Within vdW-DF-cx, the (100) tetragonal SrVCoP2 surface (space group I-4m2) (7.6 Å thick film) is found to have a magnetic moment of 0.12 μB/atom.
Within r²SCAN, MoZnInF6 (space group P312) is found to have a magnetic moment of 0.33 μB/atom.
rhombohedral CsCrTe2 (space group R-3m) was studied in LDA, where its magnetic moment equals 0.75 μB/atom.
Within SOGGA, the (100) surface of RuCoNi (space group C2/m) (5.2 Å film) is found to have a magnetic moment of 0.54 μB/atom.
Within PBEsol, monoclinic Ca4FeNi2C5 (space group C2/m) (remark: not the ground state) is found to have a magnetic moment of 0.13 μB/atom.
the (001) tetragonal MoCo8 surface (space group I4/mmm) (3.5 Å thick film) was studied in HSE06, where its magnetic moment equals 1.81 μB/atom.
The (001) surface of CeAgSi2 (space group Cmcm) (6.2 Å film) was studied in PBEsol, where its magnetic moment equals 0.23 μB/atom.
the (001) scheelite holmium orthovanadate surface (5.5 Å thick film) was studied in PBEsol, where its magnetic moment equals 0.67 μB/atom.